Si(111), with one H on each top Si atom, etch step (*Si)3SiCl + HCl(g) → (*Si)2SiCl2 + *SiH (HCl breaking the Si-Si back bond), 1.15 nm² cell
functional: transition-state theory on r2SCAN+rVV10
remark: this method missed its lab check on barriers; a higher saddle may lie on the way; a lower path may exist; other bonds change too
log10 of the rate per empty site in s⁻¹ for gas-phase reactant at 1 Torr crossing the barrier at 25 °C: -27.9
log10 of the rate per empty site in s⁻¹ for gas-phase reactant at 1 Torr crossing the barrier at 250 °C: -14.6
log10 of the rate per empty site in s⁻¹ for gas-phase reactant at 1 Torr crossing the barrier at 600 °C: -7.4
log10 k_ads→TS (s⁻¹) at 25 °C, adsorbed state as reactant: -21.3
log10 k_ads→TS (s⁻¹) at 250 °C, adsorbed state as reactant: -7.1

a-SiO2 surface with OH coverage of 4.1 nm⁻², etch step (*O)2SiF2 + COF2(g) → (*O)SiF3 + *OCOF (COF2 breaking the Si-O back bond; once the site has reacted with 1 HF), at the Si that starts bonded to F at 1.57, F at 1.58, O at 1.59 and O at 1.61 Å, whose 1.61 Å bond breaks, 1.45 nm² cell
functional: transition-state theory on RPBE//r2SCAN+rVV10
remark: r2SCAN+rVV10 missed its lab check on barriers; one patch of a glass that a learned potential made; one site of one small amorphous model; the surface is metastable, as it has a lower form
log10 reaction rate (s⁻¹ per free site, from gas, 1 Torr, 25 °C): -38.3
log10 reaction rate (s⁻¹ per free site, from gas, 1 Torr, 250 °C): -21.7
log10 reaction rate (s⁻¹ per free site, from gas, 1 Torr, 600 °C): -12.7

Si0.5Ge0.5(100)-(2×1), with one H on each dimer atom, etch step (*Ge)(*Si)Si(OH)2 + H2O(g) → (*Si)Si(OH)3 + *GeH (H2O breaking the Si-Ge back bond; once the site has reacted with 1 H2O), at the Si that starts bonded to O at 1.64, O at 1.65, Si at 2.36 and Ge at 2.40 Å, whose 2.40 Å bond breaks, 1.22 nm² cell
functional: transition-state theory on r2SCAN+rVV10
remark: this method missed its lab check on barriers; one random arrangement of the alloy
log10 reaction rate (s⁻¹ per free site, from gas, 1 Torr, 25 °C): -9.5
log10 reaction rate (s⁻¹ per free site, from gas, 1 Torr, 250 °C): -4.8
log10 reaction rate (s⁻¹ per free site, from gas, 1 Torr, 600 °C): -2.1
log10 of the elementary-step rate constant in s⁻¹ from the adsorbed state at T = 25 °C: -6.8
log10 of the elementary-step rate constant in s⁻¹ from the adsorbed state at T = 250 °C: 1.0
log10 of the elementary-step rate constant in s⁻¹ from the adsorbed state at T = 600 °C: 5.2

chlorine-passivated (2×1) reconstruction of the germanium (001) surface, outside the reaction site, reaction Si3H8(g) → Si2H5* + SiH3* (dissociative adsorption) at the two atoms of one dimer (bare Ge and bare Ge), 2.56 nm² cell
functional: transition-state theory on HSE06-D3(BJ)//r2SCAN+rVV10 with a ωB97M-V cluster correction
remark: r2SCAN+rVV10 missed its lab check on barriers; one fragment hasn't reached its own site
base-10 logarithm of the per-site rate (s⁻¹, per free site) of barrier crossing from the gas at 1 Torr and 300 °C: 4.7
base-10 logarithm of the per-site rate (s⁻¹, per free site) of barrier crossing from the gas at 1 Torr and 400 °C: 3.9
base-10 logarithm of the per-site rate (s⁻¹, per free site) of barrier crossing from the gas at 1 Torr and 500 °C: 3.3
log10 k_ads→TS (k in s⁻¹) at 300 °C: 8.8
log10 k_ads→TS (k in s⁻¹) at 400 °C: 9.2
log10 k_ads→TS (k in s⁻¹) at 500 °C: 9.5

otherwise H-terminated Si0.75Ge0.25(001)-(2×1), coherently strained to Si (−1.0% strain), reaction SiH2Cl2(g) → SiH2Cl* + Cl* (dissociative adsorption) at the two atoms of one dimer (bare Ge and bare Ge), 2.36 nm² cell
functional: transition-state theory on HSE06-D3(BJ)//r2SCAN+rVV10 with a ωB97M-V cluster correction
remark: r2SCAN+rVV10 missed its lab check on barriers; one random arrangement of the alloy
base-10 logarithm of the per-site rate (s⁻¹, per free site) of barrier crossing from the gas at 1 Torr and 400 °C: 1.2
base-10 logarithm of the per-site rate (s⁻¹, per free site) of barrier crossing from the gas at 1 Torr and 600 °C: 1.3
base-10 logarithm of the per-site rate (s⁻¹, per free site) of barrier crossing from the gas at 1 Torr and 800 °C: 1.4
base-10 logarithm of the per-site rate (s⁻¹, per free site) of barrier crossing from the gas at 1 Torr and 1000 °C: 1.5
log10 k_ads→TS (k in s⁻¹) at 400 °C: 8.4
log10 k_ads→TS (k in s⁻¹) at 600 °C: 9.2

β-Si3N4(0001) with 6.0 NH2 and 6.0 NH per nm², etch step (*N)2(*NH)Si(NH2) + HF(g) → (*N)2(*NH)SiF + NH3(g) (HF replacing NH2), 1.50 nm² cell
functional: transition-state theory on ωB97M-V//r2SCAN+rVV10
remark: r2SCAN+rVV10 missed its lab check on barriers
log10 of the rate per empty site in s⁻¹ for gas-phase reactant at 1 Torr crossing the barrier at 250 °C: -1.1
log10 of the rate per empty site in s⁻¹ for gas-phase reactant at 1 Torr crossing the barrier at 600 °C: 0.3
log10 k_ads→TS (s⁻¹) at 25 °C, adsorbed state as reactant: -4.4
log10 k_ads→TS (s⁻¹) at 250 °C, adsorbed state as reactant: 2.8
log10 k_ads→TS (s⁻¹) at 600 °C, adsorbed state as reactant: 6.7

H-covered 4H-SiC(000-1) with bilayer steps, apart from the reacting sites, reaction SiHCl3(g) → SiHCl2* + Cl* (dissociative adsorption; SiHCl2 goes to the C atom and Cl to the Si atom) at an atom of a step's edge and a top atom bonded to it (bare Si and bare C), 2.62 nm² cell
functional: transition-state theory on RPBE//r2SCAN+rVV10
remark: r2SCAN+rVV10 missed its lab check on barriers
base-10 logarithm of the per-site rate (s⁻¹, per free site) of barrier crossing from the gas at 1 Torr and 1100 °C: -0.3
base-10 logarithm of the per-site rate (s⁻¹, per free site) of barrier crossing from the gas at 1 Torr and 1350 °C: 0.1
base-10 logarithm of the per-site rate (s⁻¹, per free site) of barrier crossing from the gas at 1 Torr and 1600 °C: 0.3

F-covered amorphous Al2O3 (7.2 F atoms/nm²), ligand transfer F* + TiCl4 → Cl* + TiFCl3, which hands Cl to a top Al atom (originally bonded to 2 O and 2 F), 1.11 nm² cell
functional: transition-state theory on ωB97M-V//r2SCAN+rVV10
remark: r2SCAN+rVV10 missed its lab check on barriers; a higher saddle may lie on the way; a lower path may exist; much of the barrier may be the way back from a partly reacted state; one patch of a glass that a learned potential made; the products lie above the transition state; the surface is metastable, as it has a lower form
log10 of the rate per empty site in s⁻¹ for gas-phase reactant at 1 Torr crossing the barrier at 150 °C: 1.8
log10 of the rate per empty site in s⁻¹ for gas-phase reactant at 1 Torr crossing the barrier at 250 °C: 1.5
log10 of the rate per empty site in s⁻¹ for gas-phase reactant at 1 Torr crossing the barrier at 350 °C: 1.3
log10 k_ads→TS (s⁻¹) at 150 °C, adsorbed state as reactant: 3.8
log10 k_ads→TS (s⁻¹) at 250 °C, adsorbed state as reactant: 5.7
log10 k_ads→TS (s⁻¹) at 350 °C, adsorbed state as reactant: 6.9